DFT results

Calculations on the reaction O-BCl(OH)* + H2O → O-B(OH)2* + HCl (co-reactant's ligand exchange; following O-H* + BCl3 → O-BCl2* + HCl and then O-BCl2* + H2O → O-BCl(OH)* + HCl; the grafted B is bonded to one O of the surface) on OH-terminated α-cristobalite SiO2(101) with 4.9 OH nm⁻² as single silanols (cell area 1.63 nm²) with r2SCAN+rVV10 yield an E_HOMO − E_vac of the slab before the reaction step of -8.22 eV, a slab ε_LUMO referenced to the vacuum level (before reaction) of -1.65 eV and a change in the slab's outward dipole per supercell on going from the initial surface to the saddle point of -0.05 e Å.
With r2SCAN+rVV10, we obtain for the etch step *AlF2 + HCl(g) → *AlF2-Cl + H (on 1 O) (HCl splitting its H-Cl bond) on fluorinated (0001) surface of α-Al2O3, with terminal and bridging F at 5.1 and 5.1 nm⁻² respectively (cell area 1.37 nm²) an E_HOMO − E_vac of the slab before reaction of -10.28 eV, a position of the slab's lowest empty level prior to reaction, with the vacuum level set to zero of -3.75 eV and a μ⊥(TS) − μ⊥(initial surface) per cell, positive toward the vacuum of 0.12 e Å.
With r2SCAN+rVV10, we obtain for the reaction SiH2(NHtBu)2 → SiH2(NHtBu)* + NHtBu* (dissociative adsorption) on Si(100)-p(2×2) buckled-dimer surface, adsorbate-free (cell area 1.18 nm²) (remark: its k-points omit Γ, so the gap may be too wide) an E_HOMO − E_vac of the slab before the reaction step of -5.35 eV and a slab ε_LUMO referenced to the vacuum level (before reaction) of -4.91 eV.
Calculations on initially bare In0.5Ga0.5As(110), after adsorbing 5.5 Cl per nm² (1.46 nm² cell) with HSE06//r2SCAN+rVV10 (remark: a rebuilt layer, which a real surface needn't reach; r2SCAN+rVV10 missed its lab check on level shifts; the alloy is an ordered stand-in) yield a slab VBM vs. vacuum of -6.98 eV and a LUMO energy of the slab with respect to the vacuum level of -5.41 eV.
With r2SCAN+rVV10, we obtain for the etch step (*Ge)(*GeH)Ge(OH)2 + H2O(g) → (*Ge)Ge(OH)3 + *GeH2 (H2O breaking the Ge-Ge chain bond; once the site has reacted with 1 H2O) on Ge(110), with one H on each top Ge atom (1.36 nm² cell) (remark: its k-points omit Γ, so the gap may be too wide) an E_HOMO − E_vac of the slab before reaction of -5.01 eV and a position of the slab's lowest empty level prior to reaction, with the vacuum level set to zero of -2.98 eV.
Calculations on the reaction Br* + H* → HBr(g) (recombinative desorption) at facing atoms of two dimer rows (Si-Br and Ge-H) on otherwise clean Si(001)-2×1 (cell area 2.36 nm²) with r2SCAN+rVV10 (remark: its k-points omit Γ, so the gap may be too wide) yield an E_HOMO − E_vac of the slab before the reaction step of -5.26 eV and a slab ε_LUMO referenced to the vacuum level (before reaction) of -4.67 eV.
Calculations on the reaction SiH(NMe2)3 → SiH(NMe2)2* + NMe2* (dissociative adsorption) on bare β-Si3N4(0001) (cell area 1.50 nm²) with r2SCAN+rVV10 yield an E_HOMO − E_vac of the slab before the reaction step of -6.21 eV, a slab ε_LUMO referenced to the vacuum level (before reaction) of -3.34 eV and a change in the slab's outward dipole per supercell on going from the initial surface to the saddle point of 1.31 e Å.